Computed values

We ran r2SCAN+rVV10 on polar orthorhombic (Pca21) Hf0.5Zr0.5O2 with Y on 12.5% of the cation sites and Ta on 12.5% of the cation sites (stress-free, one quasi-random Hf12Zr12Y4Ta4O64 cell) and found that its average dynamical charge of Y, Born (transverse) is 4.00 e, its average dynamical charge of Hf, Born (transverse) is 5.26 e, its average dynamical charge of Zr, Born (transverse) is 5.35 e, its average dynamical charge of Ta, Born (transverse) is 6.25 e and its average dynamical charge of O, Born (transverse) is -2.63 e.